Within PBEsol, a neutral vacancy on the Cr sublattice (site 2 of 2) in CrI3Rb (#2) (30 atoms per supercell, pure elements as reference) is found to have a formation energy E_f of -1.0 eV.
A neutral Rb-on-Au antisite defect in Au2K3P2Rb (#6) (32 atoms per supercell, pure elements as reference) was studied in PBEsol, where its formation energy E_f equals 2.1 eV.
Within PBEsol, a neutral Sb-on-Al antisite (next to 3 As and 1 Sb) in GaAlAsSb (R3m) (32-atom cell, from the pure elements) (remark: doubtful) is found to have a formation energy E_f of 1.8 eV.
A neutral vacancy on the Sn sublattice in MnSe4Sn (#12) (36 atoms per supercell, pure elements as reference) was studied in rVV10, where its formation energy E_f equals 2.7 eV.